Q: What does rev-vdW-DF2 give for the band of the scissor of NH2 bonded to Mo and Si (one mode per cell) at the reacting site after the step Mo(CO)6 → Mo(CO)5* + CO on β-Si3N4(0001) with 6.0 NH2 and 6.0 NH per nm² (1.5 nm² cell) (remark: such values missed their lab check in r2SCAN+rVV10; the product may have lower forms)?
A: The harmonic frequency is 1546 1/cm.

Task: estimate the r²SCAN+rVV10 result for SiCl2 on amorphous HfO2 with 6.7 OH/nm² (associative (non-dissociative) adsorption at 0.84 nm⁻²) (remark: not checked against measurements; one small patch, and a learned potential made the glass; a bond of the surface opens).
Answer: adsorption energy (negative if bound) -2.08 eV